With WC, we obtain for ordered Zr₀.₂₅Ti₀.₇₅Si (space group Pmm2) a near-Fermi-level density of states (DOS, window half-width ≈ 0.2 eV) of 0.493 states/eV per atom.
With PW91, we obtain for Pd₃Au₃Sn₂ (space group R3̄m) a near-Fermi-level density of states (DOS, window half-width ≈ 0.2 eV) of 0.407 states/eV per atom.
Calculations on vanadium monoxide (space group Pm3̄m) (on the lattice of NbO) with r2SCAN yield a near-Fermi-level density of states (DOS, window half-width ≈ 0.2 eV) of 0.677 states/eV per atom, a spin polarization near the Fermi level of 58.77 % and a highest spin magnetic moment among all atomic sites of 0.296 μB.
With MS2, we obtain for BaFe₂PSb (space group I4mm) (on the lattice of BaFe2PAs) a near-Fermi-level density of states (DOS, window half-width ≈ 0.2 eV) of 0.581 states/eV per atom.